Calculated properties

rev-vdW-DF2 with spin-orbit coupling run on 3-monolayer-thick WSe2 film stacked as AbA CaC AbA, stacking read from the bottom up, capitals denote anions, electrostatically doped in a symmetric double-gate geometry, carrier temperature 300 K, ions clamped (remark: not checked against measurements) finished: share of the doped holes in layer 1 from the bottom at p2D = 3×10¹³ cm⁻² = 0.41, share of the doped holes in layer 2 from the bottom at p2D = 3×10¹³ cm⁻² = 0.17, share of the doped holes in layer 3 from the bottom at p2D = 3×10¹³ cm⁻² = 0.41, share of the doped holes in layer 1 from the bottom at p2D = 1×10¹³ cm⁻² = 0.41, share of the doped holes in layer 2 from the bottom at p2D = 1×10¹³ cm⁻² = 0.18, share of the doped holes in layer 3 from the bottom at p2D = 1×10¹³ cm⁻² = 0.41
rev-vdW-DF2 run on a bilayer of MoSSe (S-Mo-Se from the bottom) on MoSSe (Se-Mo-S from the bottom) in AbA BcB stacking, sites lettered from the bottom, anions in capitals, doped by two symmetric gates, carriers at 300 K, atoms held fixed (remark: not checked against measurements) finished: share of the doped holes in layer 1 from the bottom at p2D = 3×10¹³ cm⁻² = 0.47, share of the doped holes in layer 2 from the bottom at p2D = 3×10¹³ cm⁻² = 0.53, share of the doped holes in layer 1 from the bottom at p2D = 1×10¹³ cm⁻² = 0.47, share of the doped holes in layer 2 from the bottom at p2D = 1×10¹³ cm⁻² = 0.53, share of the doped holes in layer 1 from the bottom at p2D = 0.3×10¹³ cm⁻² = 0.47, share of the doped holes in layer 2 from the bottom at p2D = 0.3×10¹³ cm⁻² = 0.53
DFT (LDA) run on a 4-layer stack of BN in Ab Bc Ca Ab stacking, sites lettered from the bottom, anions in capitals, doped by two symmetric gates, carriers at 300 K, atoms held fixed (remark: not checked against measurements) finished: share of the doped holes in layer 1 from the bottom at p2D = 3×10¹³ cm⁻² = 0.60, share of the doped holes in layer 2 from the bottom at p2D = 3×10¹³ cm⁻² = 0.14, share of the doped holes in layer 3 from the bottom at p2D = 3×10¹³ cm⁻² = 0.09, share of the doped holes in layer 4 from the bottom at p2D = 3×10¹³ cm⁻² = 0.17, share of the doped holes in layer 1 from the bottom at p2D = 1×10¹³ cm⁻² = 0.81, share of the doped holes in layer 2 from the bottom at p2D = 1×10¹³ cm⁻² = 0.16
DFT (LDA) run on untwisted double-layer WS2 with staggered AbA BcB stacking order, stacking read from the bottom up, capitals denote anions, electrostatically doped in a symmetric double-gate geometry, carrier temperature 300 K, ions clamped (remark: not checked against measurements) finished: share of the doped holes in layer 1 from the bottom at p2D = 3×10¹³ cm⁻² = 0.47, share of the doped holes in layer 2 from the bottom at p2D = 3×10¹³ cm⁻² = 0.53, share of the doped holes in layer 1 from the bottom at p2D = 1×10¹³ cm⁻² = 0.46, share of the doped holes in layer 2 from the bottom at p2D = 1×10¹³ cm⁻² = 0.54, share of the doped holes in layer 1 from the bottom at p2D = 0.3×10¹³ cm⁻² = 0.46, share of the doped holes in layer 2 from the bottom at p2D = 0.3×10¹³ cm⁻² = 0.54
r2SCAN+rVV10 run on an antiparallel bilayer of PtSe2 in AbC AcB stacking, sites lettered from the bottom, anions in capitals, doped by two symmetric gates, carriers at 300 K, atoms held fixed (remark: not checked against measurements) finished: share of the doped holes in layer 1 from the bottom at p2D = 3×10¹³ cm⁻² = 0.52, share of the doped holes in layer 2 from the bottom at p2D = 3×10¹³ cm⁻² = 0.48, share of the doped holes in layer 1 from the bottom at p2D = 1×10¹³ cm⁻² = 0.52, share of the doped holes in layer 2 from the bottom at p2D = 1×10¹³ cm⁻² = 0.48, share of the doped holes in layer 1 from the bottom at p2D = 0.3×10¹³ cm⁻² = 0.52, share of the doped holes in layer 2 from the bottom at p2D = 0.3×10¹³ cm⁻² = 0.48
rev-vdW-DF2 run on 0°-aligned heterobilayer with a MoS2 bottom layer, a WS2 top layer and the stacking sequence AbA BcB, sites labeled bottom to top, uppercase for anions, layers strained to the same lattice parameter, carriers induced equally by top and bottom gates, Fermi-Dirac occupations at 300 K, frozen geometry (remark: not checked against measurements) finished: share of the doped holes in layer 1 from the bottom at p2D = 3×10¹³ cm⁻² = 0.41, share of the doped holes in layer 2 from the bottom at p2D = 3×10¹³ cm⁻² = 0.59, share of the doped holes in layer 1 from the bottom at p2D = 1×10¹³ cm⁻² = 0.40, share of the doped holes in layer 2 from the bottom at p2D = 1×10¹³ cm⁻² = 0.60, share of the doped holes in layer 1 from the bottom at p2D = 0.3×10¹³ cm⁻² = 0.39, share of the doped holes in layer 2 from the bottom at p2D = 0.3×10¹³ cm⁻² = 0.61
rev-vdW-DF2 run on a bilayer of α-In2Se3-type In2S3 (fourfold side up) on α-In2Se3-type In2S3 (fourfold side down) in AbBcA BaCcB stacking, sites lettered from the bottom, anions in capitals, doped by two symmetric gates, carriers at 300 K, atoms held fixed (remark: not checked against measurements) finished: share of the doped holes in layer 1 from the bottom at p2D = 3×10¹³ cm⁻² = 0.51, share of the doped holes in layer 2 from the bottom at p2D = 3×10¹³ cm⁻² = 0.49, share of the doped holes in layer 1 from the bottom at p2D = 1×10¹³ cm⁻² = 0.51, share of the doped holes in layer 2 from the bottom at p2D = 1×10¹³ cm⁻² = 0.49, share of the doped holes in layer 1 from the bottom at p2D = 0.3×10¹³ cm⁻² = 0.51, share of the doped holes in layer 2 from the bottom at p2D = 0.3×10¹³ cm⁻² = 0.49